Simulation summary

Compound	Space group	Case	Functional	Remark	Result
Ru(10-10) with 1.1 F per nm² on its terrace	-	etch step *RuO2 + *F → RuO2F(g) (the Ru is an adatom, and takes F from the terrace), 0.92 nm² cell	RPBE//r2SCAN+rVV10	not checked against measurements; its electronic state is in doubt; r2SCAN+rVV10's magnetism here may be an artefact	E_act 0.64 eV; ETS − E_products(ads) 0.27 eV
S(O)2(OH)(OOH) + Ge(OH)2(GeH3)2 → H2SO4 + Ge(OH)2(GeH3)(OGeH3) (in water)	-	undissociated solutes at 1 mol L⁻¹ in pure water, no explicit solvent molecules	ωB97M-V/SMD//B3LYP-D4	checked against only a few measurements	reaction free energy at 25 °C -400.3 kJ mol⁻¹; ΔE_rxn (electronic) -402.6 kJ mol⁻¹
amorphous In-Ga-Zn-O (In:Ga:Zn = 4:1:1)	-	O atom (bonded to 4 In at 2.15 to 2.28 Å), defect-free, melt-quenched sample 6	r2SCAN with semicore states	such values missed their lab check; a learned potential made the glass	¹⁷O quadrupole coupling constant (C_Q) -4.33 MHz
InAlP2	#115	potassium in an interstitial position (K_i)	r2SCAN meta-GGA	this charge state isn't settled	nearest-neighbour distance dNN of K (neighbour: P), charge -1 2.82 angstrom
Zn4SeS3	#215	substitutional tin impurity at the sulfur site (Sn_S), atomically ordered alloy, each species in equilibrium with its pure elemental phase	rev-vdW-DF2 with HSE06 band edges	not checked against measurements	energy of defect formation with the Fermi level at the gap centre 4.28 eV; lowest-formation-energy charge state at midgap 0.00 e
GaAlSb2	P-4m2	W on Ga's site, an ordered alloy, with the pure elements as reservoirs	rev-vdW-DF2 with HSE06 band edges	not checked against measurements	energy of defect formation with the Fermi level at the gap centre 4.10 eV; lowest-formation-energy charge state at midgap 1 e
Y-substituted InP (F-43m, 1.56% Y occupancy on the In site, 3.1×10²⁰ cm⁻³)	-	periodically repeated neutral impurity, at the pure host's r2SCAN+rVV10 lattice constants, SOC not included	r2SCAN meta-GGA	not checked against measurements	change in VBM energy due to doping, with the host atom cores as reference -0.028 eV; unfolded weight at the valence band edge Ev 98 %; Y character of the VBM 0.9 %; doping-induced conduction band edge shift (aligned at the host cores) 0.028 eV; spectral weight PKm(k) of the conduction band edge state 97 %; fraction of the conduction band edge state on yttrium 0.1 %
hydrogenated amorphous silicon (a-Si:H) containing 10% hydrogen (H12Si108 supercell)	-	reaction Si-H + NH3 → Si-NH2 + H2 of one molecule with one Si-H bond, cleaving one typical 1.5 Å bond, attacked Si center with r_Si–H = 1.50 Å and r_Si–Si = 2.30/2.32/2.32 Å, leaving H coordinated by 1 Si	r2SCAN+rVV10	this method missed its lab check on reaction energies; a learned potential made the glass; some cells of the glass have a lower form	reaction energy (relative to the gas-phase molecule and pristine glass, by-product in the gas phase, negative if exothermic) -0.29 eV
α-cristobalite SiO2(101) with 4.9 NH2 per nm²	-	etch step (*O)3Si(OH) + H2O(g) → (*O)2Si(OH)2 + *OH (H2O breaking the Si-O back bond), 1.63 nm² cell	r2SCAN+rVV10	the surface is metastable, as it has a lower form; charges from the smooth valence density	total Bader charge of the gas-derived atoms at the transition state -0.12 e; combined Bader charge of the atoms originally in the gas phase, with the products still adsorbed -0.13 e
a-SiOCN containing 11 at.% H (Si40O40N18C10H14 cell)	-	reaction Si-C + CH3OH → Si-OCH3 + H-C of one molecule with one Si-C bond, at a single typical bond 1.88 Å long, where the attacked Si has 2 Si–O, 1 Si–N and 1 Si–C bonds and the leaving C has 2 C–H and 2 C–Si bonds, the reacting one at 106°, 106° and 129° to the others	r2SCAN+rVV10	the glass is a bond-switching model	ZPVE contribution to the reactant-complex energy (w.r.t. the infinitely separated molecule and glass) 0.10 eV; ΔZPE‡ relative to the separated gas molecule and glass host -0.03 eV; change in zero-point energy on reaction (from the free molecule and the empty glass) 0.14 eV
BBr2CH2CH3···Al(C2H5)2Br product complex formed by gas-phase ligand exchange between BBr3 and Al(C2H5)3	-	multiplicity = 1	ωB97X-D3(BJ)	-	entropy with respect to the infinitely separated reactants (298 K, 1 bar) -185.6 J/(mol K); d(Br–Al) of the additional bond between the reactants 2.46 angstrom; Mayer bond order of the additional Br–Al bond between the two reactants 0.60; Hirshfeld charge of the first reactant fragment 0.02 e
NbC	Fm-3m	O trapped at a vacancy of Nb	PBEsol on rescaled r2SCAN geometries	not checked against measurements	log₁₀ cv for 50% O trapping at 100 °C (cv in vacancies per host atom) -56.3; log₁₀ cv for 50% O trapping at 400 °C (cv in vacancies per host atom) -31.3; log₁₀ cv for 50% O trapping at 800 °C (cv in vacancies per host atom) -19.7
α-alumina	#167	carbon–lanthanum complex (C_Al–La_Al), charge +1, C1 symmetry, local vibrational mode: the 3rd highest of 3, mostly of atoms other than the defect's C	RPBE at r2SCAN's lattice	its lab check passed, but had no case like this	harmonic wavenumber 1038 cm⁻¹
Cu (copper)	#225	cleavage fracture on a (100) plane decorated with Zn_Cu substitutional defects, Zn coverage 3.92 atoms nm⁻² or 1 per 4 primitive 1×1 cells, no net cell charge, cleavage through a 1.79 Å interlayer gap, Zn on the relaxed free surface after separation	r2SCAN meta-GGA	-	vacuum work function (of the face with Zn) 4.50 eV
initially clean amorphous HfO2 in which O is replaced by 2 Br, 2.5 per square nanometre	-	recoil ejection of Hf from the surface, Hf given momentum along the outward surface normal, 3 Hf-O and 4 Hf-Br bonds to the rest of the surface, Δz = 1.62 Å below the highest atom, 1.19 nm² cell, 0 K	PBEsol on r2SCAN geometries	not checked against measurements; a learned potential made the glass	ΔE for removal of neutral Hf to infinity (all atoms frozen) 21.36 eV
Mo3Si (trimolybdenum silicide)	#223	substitutional niobium impurity at the molybdenum site (Nb_Mo), Δμi ≤ 0 and vacancy E_f ≥ 0 as the only bounds on the rich limits, no limits from other compounds	PBEsol on r2SCAN geometries	not checked against measurements	dissolution energy of Nb from bulk Nb (Mo-rich) -0.34 eV; dissolution energy of Nb from bulk Nb (Si-rich) -0.83 eV
the aqueous cleavage of the Si-O bond of Si(OH)2F-OH by two HF	-	3 further explicit waters, etchant at 1 mol/L, its parts already together, associative path	ωB97M-V/SMD//B3LYP-D4	this method missed its lab check	gas-phase electronic contribution to ΔG‡ at 25 °C 4.8 kJ mol⁻¹; implicit solvation contribution to the free energy barrier at 25 °C -14.0 kJ mol⁻¹; contribution of the zero-point energy change to the free energy of activation at 25 °C 3.9 kJ mol⁻¹; ΔH‡_thermal (25 °C, excl. ZPE) -0.6 kJ mol⁻¹; entropy correction (-TΔS) to the Gibbs activation energy at 25 °C 50.6 kJ mol⁻¹
aqueous reaction of H3PO4 with SiF3–NHSiH3 (a molecular model of silicon nitride) to cleave the Si–N linkage	-	1 extra explicit H2O, etchant concentration 1 mol/L, stepwise via adduct	ωB97M-V/SMD//B3LYP-D4	this method missed its lab check; ωB97M-V's Si-N barriers are far below those from measured etch rates	gas-phase electronic contribution to ΔG‡ at 25 °C 35.8 kJ mol⁻¹; implicit solvation contribution to the free energy barrier at 25 °C 31.6 kJ mol⁻¹; contribution of the zero-point energy change to the free energy of activation at 25 °C -12.5 kJ mol⁻¹; ΔH‡_thermal (25 °C, excl. ZPE) 2.3 kJ mol⁻¹; entropy correction (-TΔS) to the Gibbs activation energy at 25 °C -6.7 kJ mol⁻¹
W-for-Al substitution at the CSL interface of Al3Sc(111) and WC-type TaN(0001) (N-terminated)	-	0.87 nm² of interface per solute atom, surface cell ratio 1:4, relative rotation 0°, residual TaN strain -1.6% / -1.6%	GGA-PBEsol	not checked against measurements; an idealized interface, with no sites tried inside the TaN; a lower, rearranged form isn't counted	E_seg at the most stable segregation site, relative to a substitutional site in bulk Al3Sc (negative if bound) -0.25 eV
zinc-blende GaP	F-43m	interstitial Au	r2SCAN meta-GGA	-	Bader charge on Au for defect charge state q = +1 -0.31 e; Bader charge on Au for defect charge state q = 0 -0.33 e; Bader charge on Au for defect charge state q = -1 -0.33 e
regular bond between Si and O near the interface of amorphous SiO2 on β-phase Ga2O3(-201)	-	1.7 Å into the amorphous SiO2 from interface 1, total charge 0, reaction: Si-O + H2 → Si-H + H-O	HISS	one path at one site in one model; the bonds that change differ from those named; an end point may not be fully relaxed; the reactants have a lower arrangement; not checked against measurements	ΔE_rxn -0.48 eV
adsorbed SiH2I2 on the silicon-terminated (111) surface of C54-phase TiSi2 already bearing 5.9 iodine adatoms per square nanometer	-	surface cell area 1.36 nm²	RPBE//rev-vdW-DF2	the same calculation in rev-vdW-DF2 missed its lab check on clean surfaces; a pose with a barely broken bond is lower; an adsorbed state may be short-lived; it may split as it lands; the layer has a lower arrangement that the search missed; it binds differently on the clean surface	adsorption energy penalty vs. the clean surface (positive = weaker binding) 0.15 eV
zinc-blende SiGe	#216	phosphorus–vacancy complex (P_Ge–V_Ge), chemically ordered alloy, total spin moment of 0 μ_B in the +1 charge state and 1 μ_B in the 0 charge state, with the 0 state in a metastable geometry	HSE06 hybrid DFT	the same atoms are lower as another defect; such values missed their lab check	energy released on relaxing charge state +1 from the equilibrium geometry of charge state 0 to its own 0.15 eV; Huang-Rhys parameter for charge state +1, from the relaxed geometry of charge state 0 15; effective phonon energy ħΩ in charge state +1, along the +1/0 configuration coordinate 10 meV; energy released on relaxing charge state 0 from the equilibrium geometry of charge state +1 to its own 0.18 eV; Huang-Rhys parameter for charge state 0, from the relaxed geometry of charge state +1 18; effective phonon energy ħΩ in charge state 0, along the +1/0 configuration coordinate 10 meV
non-crystalline Ga-Zn oxide of metal composition Ga:Zn = 2:1	-	Ga atom (bonded to 4 O; 1.90 Å from the defect) at an O vacancy (charge +2; the missing O was bonded to 2 Ga and 1 Zn; nearest metals Ga at 1.9 Å, Ga at 2.1 Å, Zn at 2.5 Å, Ga at 3.4 Å and Ga at 3.5 Å)	HSE06 on r2SCAN geometries	such values missed their lab check; a learned potential made the glass	C_Q(⁷¹Ga) 17.8 MHz